Simulation summary

| Formula | Method | Remark | 200 °C forward rate constant, log10(k/s⁻¹) | 300 °C forward rate constant, log10(k/s⁻¹) | 400 °C forward rate constant, log10(k/s⁻¹) | log10(k_rev/s⁻¹) at 300 °C, per site at unit coverages |
|---|---|---|---|---|---|---|
| the reaction Mo(CO)(NO)* → Mo(CO)* + NO* on Mo(110) | harmonic transition-state theory on optB88-vdW//rev-vdW-DF2 | the same calculation in rev-vdW-DF2 missed its lab check on barriers; the saddle has no imaginary mode on a rigid slab; an earlier saddle may be higher | 4.8 | 6.2 | 7.1 | 10.0 |